Computed values

orthorhombic Sr2La2O5 [No. 64] was studied in vdW-DF-C09 (remark: doubtful), where its directionally averaged hole effective mass (harmonic mean) equals 1.536 m₀.
cubic Be6CdHgS8 [No. 216] was studied in MVS, where its directionally averaged hole effective mass (harmonic mean) equals 0.578 m₀.
Within GGA-PBEsol, monoclinic K4HClBr2 [No. 10] (remark: doubtful) is found to have a directionally averaged hole effective mass (harmonic mean) of 4.785 m₀.
monoclinic Na2LiCa6N3Te3 [No. 12] was studied in r²SCAN, where its directionally averaged hole effective mass (harmonic mean) equals 0.449 m₀ and its LiCa2NTe–NaCa2NTe mixing energy (P4/mmm endmembers as reference) equals 0.866 meV atom⁻¹.
trigonal Mg2CoBr6 [No. 162] was studied in r2SCAN+rVV10 (remark: doubtful), where its directionally averaged hole effective mass (harmonic mean) equals 2.772 m₀.
Within GGA-PBEsol, monoclinic Ba2Ti3Se8 [No. 12] (remark: doubtful: the gap is so narrow that the bands may be inverted) is found to have a directionally averaged hole effective mass (harmonic mean) of 0.358 m₀.
tetragonal CsRbPb2Br6 [No. 123] was studied in GGA-PBEsol, where its directionally averaged hole effective mass (harmonic mean) equals 0.134 m₀ and its CsPbBr3–RbPbBr3 mixing energy (Pm-3m endmembers as reference) equals -0.040 meV atom⁻¹.
Within r²SCAN, orthorhombic In4Te3S [No. 42] (remark: doubtful: the gap is so narrow that the bands may be inverted) is found to have a directionally averaged hole effective mass (harmonic mean) of 0.295 m₀.
Ba4MgCuGe4O14 [P-4] was studied in GGA-PBEsol (remark: doubtful), where its directionally averaged hole effective mass (harmonic mean) equals 3.528 m₀.
Within HSE, H2MgHgO2F2 [Pm] is found to have a directionally averaged hole effective mass (harmonic mean) of 2.104 m₀.
monoclinic BiSbSe2Te [No. 11] was studied in HISS+SOC (remark: doubtful), where its directionally averaged hole effective mass (harmonic mean) equals 0.317 m₀.
Within r2SCAN+D3(BJ), monoclinic BiSbSSe2 [No. 10] is found to have a directionally averaged hole effective mass (harmonic mean) of 0.230 m₀, a Hill shear modulus of 21.29 GPa, a VRH-averaged elastic modulus E of 52.98 GPa, a Bi2SSe2–Sb2SSe2 mixing energy (R-3m endmembers as reference) of 1.038 meV atom⁻¹ and an isotropic Poisson ratio (VRH) of 0.244.
rhombohedral LaLuGa2O6 [No. 155] was studied in r2SCAN+D3(BJ)-ATM (remark: doubtful), where its directionally averaged hole effective mass (harmonic mean) equals 1.736 m₀.
monoclinic Mg2Cd2HgSeTe4 [No. 5] was studied in GLLB-SC, where its directionally averaged hole effective mass (harmonic mean) equals 0.349 m₀.
Cs2NaLi2Br5 [C2/m] was studied in GGA-PBEsol, where its directionally averaged hole effective mass (harmonic mean) equals 1.172 m₀.
Within GGA-PBEsol, C8N4H24BrCl [P21] (remark: doubtful) is found to have a directionally averaged hole effective mass (harmonic mean) of 2.632 m₀.
SrY2F8 [C2] was studied in DFT-LDA (remark: doubtful), where its directionally averaged hole effective mass (harmonic mean) equals 2.659 m₀.
Within r²SCAN, tetragonal LiIn5S4Se4 [No. 111] (remark: doubtful) is found to have a directionally averaged hole effective mass (harmonic mean) of 0.540 m₀.
Within GGA-PBEsol, orthorhombic GaAl7Sb8 [No. 25] is found to have a directionally averaged hole effective mass (harmonic mean) of 0.152 m₀.
monoclinic Li8ZnCdN4 [No. 10] was studied in vdW-DF-C09, where its directionally averaged hole effective mass (harmonic mean) equals 1.153 m₀.
A freestanding sheet of monoclinic Sb2SSeI2 [No. 6] (2 monolayers) was studied in TASK, where its directionally averaged hole effective mass (harmonic mean) equals 1.155 m₀.
Within GGA-PBEsol, monoclinic Pd2PtZn2O8 [No. 12] (remark: doubtful) is found to have a directionally averaged hole effective mass (harmonic mean) of 2.950 m₀.
monoclinic Cd5HgTe6 [No. 5] was studied in GGA-PBEsol, where its directionally averaged hole effective mass (harmonic mean) equals 0.092 m₀, its Hill shear modulus equals 14.14 GPa, its VRH-averaged elastic modulus E equals 38.09 GPa, its isotropic Poisson ratio (VRH) equals 0.347 and its longitudinal acoustic velocity (polycrystalline average) equals 3.124 km/s.
Within r²SCAN, monoclinic PbSnSSe [No. 6] is found to have a directionally averaged hole effective mass (harmonic mean) of 1.257 m₀.